Computed values

formula, symmetry, functional, minimum niobium–oxygen bond distance d_min [Å], minimum germanium–oxygen bond distance d_min [Å]
GeNb2O6, R3, DFT-r2SCAN, 1.80, 2.00